We ran GGA-PBE on tantalum niobium carbide (TaNbC) (P3m1) and found that its DOS within ~0.2 eV of EF is 0.280 states/eV per atom and its average band velocity magnitude at EF is 3.559 10⁵ m/s.